Simulation summary

| compound | space group | theory | reflectance dip wavelength [nm] | R at the reflectance dip [%] |
|---|---|---|---|---|
| Sr2InBiP | P21/m | r2SCAN+rVV10 | 540 | 31 |
| LaNiRhGe2 | P4/nmm | r²SCAN | 660 | 47 |
| NbV4Fe5 | P4/mmm | r²SCAN | 560 | 48 |
| AgCuO2 | C2/m | r²SCAN | 570 | 29 |
| Nd6Mg23C | Fm-3m | r²SCAN | 700 | 62 |
| Zr3Cu4Ge2 | P-62m | r²SCAN | 560 | 50 |
| ScMgNiRu | F-43m | r²SCAN | 430 | 41 |
| SrCo2Sb2 | I4/mmm | r²SCAN | 410 | 32 |